{"formula": "Mg3Cd3Se2Te4", "sg": "P3m1", "xc": "DFT-LDA", "directional harmonic mean hole mass ⟨1/mh*⟩⁻¹ [m_0]": 0.267}
{"formula": "LiZnBiF6", "sg": "#143", "xc": "AM05", "directional harmonic mean hole mass ⟨1/mh*⟩⁻¹ [m_0]": 2.589}
{"formula": "SnGe2SiO8", "sg": "Immm", "xc": "TM", "directional harmonic mean hole mass ⟨1/mh*⟩⁻¹ [m_0]": 1.351}
{"formula": "Li2PbSnCl6", "sg": "R3", "xc": "DFT (PBEsol)", "directional harmonic mean hole mass ⟨1/mh*⟩⁻¹ [m_0]": 3.436, "Voigt–Reuss–Hill shear modulus [GPa]": 8.47, "VRH-averaged elastic modulus E [GPa]": 22.25, "elastic modulus C11 [GPa]": 35.72, "elastic modulus C12 [GPa]": 21.59}
{"formula": "Al2Se5", "sg": "#87", "xc": "DFT (r2SCAN)", "directional harmonic mean hole mass ⟨1/mh*⟩⁻¹ [m_0]": 0.842, "Voigt–Reuss–Hill shear modulus [GPa]": 24.19, "VRH-averaged elastic modulus E [GPa]": 54.58, "elastic modulus C11 [GPa]": 54.52, "elastic modulus C12 [GPa]": -9.88}
{"formula": "ordered Zn0.2Cd0.8Se", "sg": "#160", "xc": "DFT (PBEsol)", "directional harmonic mean hole mass ⟨1/mh*⟩⁻¹ [m_0]": 0.151, "Voigt–Reuss–Hill shear modulus [GPa]": 16.84, "VRH-averaged elastic modulus E [GPa]": 45.73, "elastic modulus C11 [GPa]": 79.11, "elastic modulus C12 [GPa]": 40.91}
{"formula": "CdIn2SiO6", "sg": "#148", "xc": "SCAN", "directional harmonic mean hole mass ⟨1/mh*⟩⁻¹ [m_0]": 1.598}
{"formula": "Be2HgZnTe4", "sg": "P3m1", "xc": "r2SCAN+D3(BJ)", "directional harmonic mean hole mass ⟨1/mh*⟩⁻¹ [m_0]": 0.317}
{"formula": "BaCdF4", "sg": "Cmcm", "xc": "MS-B86bl", "remark": "doubtful", "directional harmonic mean hole mass ⟨1/mh*⟩⁻¹ [m_0]": 2.358}
{"formula": "CdTiBr6", "sg": "#148", "xc": "BEEF-vdW", "directional harmonic mean hole mass ⟨1/mh*⟩⁻¹ [m_0]": 1.112, "Voigt–Reuss–Hill shear modulus [GPa]": 10.58, "VRH-averaged elastic modulus E [GPa]": 26.98, "elastic modulus C11 [GPa]": 32.56, "elastic modulus C12 [GPa]": 11.14}
{"formula": "TlSe-type KInS2", "sg": "#140", "xc": "AM05", "directional harmonic mean hole mass ⟨1/mh*⟩⁻¹ [m_0]": 1.026}
{"formula": "Ca2LaNbO6", "sg": "#87", "xc": "HLE16", "remark": "doubtful", "directional harmonic mean hole mass ⟨1/mh*⟩⁻¹ [m_0]": 2.080}